First-principles data

With optB88-vdW//rev-vdW-DF2, we obtain for CH3C* on Ru(0001) (remark: the same calculation in rev-vdW-DF2 missed its lab check) a formation energy (against CH4(g) and H2(g)) of 0.83 eV. Calculations on the second transition state in the aqueous cleavage of the Si-F bond of Si(OH)2F-F by OH⁻ (3 further explicit waters, etchant at 1 mol/L, associative path; at this point: Si-F breaks) with B3LYP-D4/C-PCM yield a Si-F distance (bond to the leaving group) of 2.188 Å and a magnitude of the imaginary frequency of 178 cm-1.